DFT results

W2Rh9Ga in P4/mmm, Zr substituting for W, 1 in 8 by HSE → substitutional energy -2.02 eV
monoclinic palladium platinum telluride PdPt4Te in No. 8 by GGA-PBEsol → average volume per atom 16.2 Å³ per atom
orthorhombic CdHg2STe2 in No. 36, (100) surface plane, slab thickness = 13.3 Å by MS2 (remark: doubtful: it includes the strain energy of another functional's geometry) → surface energy 0.13 J/m2
tetragonal Al4Rh2Ru4TaTi in No. 107 by AM05 (remark: doubtful: it includes the strain energy of another functional's geometry) → formation energy -0.76 eV atom⁻¹
SrGeF, (11-20) film, about 8 Å thick (on the ordered crystal's own axes), with Sn for the outermost Ge by rMS-RPBEl → ionisation energy 3.38 eV
tetragonal intermetallic MoIrRh3Ni3 in No. 115 by HSE → average volume per atom 12.7 Å³ per atom
trigonal intermetallic Ir2Co3Ag in No. 156 by SevenNet-0 (machine-learned potential) → K0 218 GPa
Fe2Pd9Ni in P4/mmm, neutral Ni vacancy, 48-atom cell by r2SCAN+rVV10 → N(E) within ~0.4 eV of EF 0.790 states/eV per atom, spin polarization ratio near the Fermi energy -42.25 %, highest spin magnetic moment among all atomic sites 3.563 Bohr magnetons
monoclinic intermetallic HfZrGa2 in No. 5, neutral O in an interstitial position, 32-atom cell, μi = μi(pure element) by GGA-PBEsol → defect formation energy -4.00 eV
monoclinic Cu2S2SeSn in No. 8, neutral Sn monovacancy, 36-atom cell, μi = μi(pure element) by GGA-PBEsol → defect formation energy 1.85 eV
WSnS3Te in Imm2, (110) surface, 10.5 Å film by vdW-DF2 → vacuum work function 5.20 eV
tetragonal strontium tin antimonide Sr2SnSb2 in No. 127, (100) surface plane, slab thickness = 8.2 Å by r2SCAN+SOC → vacuum work function 2.66 eV
alpha-quartz SiO2 in P3121, neutral Si vacancy, 27-atom cell by GGA-PBEsol → total magnetization of the cell 4 Bohr magnetons
hexagonal intermetallic Y3NiCu2Al3 in No. 189, (10-10) surface plane, slab thickness = 6.0 Å by r²SCAN → vacuum work function 2.80 eV
tetragonal barium zinc selenide BaZnSe2 in No. 84 by HSE03+SOC → calculated band-gap energy 2.64 eV
intermetallic DyAl3, slab model of the (111) surface, film thickness ~7 Å by GGA-PBEsol (remark: doubtful) → total magnetic moment per atom 1.26 μB/atom
tetragonal copper gallium telluride CuGa2Te4 in No. 121, (101) surface plane, slab thickness = 10.3 Å by r2SCAN+D4+SOC (remark: doubtful: it includes the strain energy of another functional's geometry) → surface energy 0.53 J/m2
rhombohedral GaGe3Te4Y8 in No. 166, neutral Ga-on-Ge antisite defect, 32-atom host supercell by GGA-PBEsol → N(E) within ~0.4 eV of EF 0.467 states/eV per atom
RbAgO2 in Cmcm, (100) surface, 9.3 Å film by r²SCAN → ionisation energy 3.94 eV
InAl5P3As3 in P3m1, neutral P vacancy (site 2 of 3), 36-atom cell by BEEF-vdW → N(E) within ~0.4 eV of EF 0.217 states/eV per atom
NaCaLaF6 in P3, Y substituting for La, 1 in 6 by r2SCAN+D3(BJ) → substitutional energy -0.16 eV
cubic potassium yttrium ruthenium hydride KYRuH6 in No. 216, neutral O in an interstitial position, 36-atom host supercell by DD-RSH-CAM → calculated largest Eg near the Fermi energy 4.527 eV, calculated energy gap between occupied and unoccupied states 4.527 eV
tetragonal intermetallic RuCu4Al10 in No. 139, Sn substitutional on Al (site 1 of 3), 1 out of 20 by r²SCAN → unit-cell parameter a 4.075 angstrom, c 29.28 angstrom, mean dopant-site bond length (CN = 4) 2.568 angstrom, per-atom volume change ΔV/V0 1.538 %
rhombohedral indium telluride In2Te3 in No. 167, (0001) surface plane, slab thickness = 10.0 Å by r²SCAN → ionisation energy 5.72 eV